Calculated properties

We ran LAK on r2SCAN geometries on an O atom (bonded to 3 In and 1 Zn; 3.46 Å from the defect) at interstitial H (charge -1; as a hydroxyl; nearest metals Zn at 2.2 Å, In at 2.3 Å, In at 2.6 Å, In at 2.8 Å and In at 3.4 Å) in a-In-Zn-O (cation ratio In:Zn = 5:1) (remark: such values missed their lab check; a learned potential made the glass; it may ionize in a larger cell; metals trap two of the electrons, and in HSE06 such forms are almost never as stable as charge +1) and found that its nuclear quadrupole coupling constant C_Q of ¹⁷O is -1.07 MHz.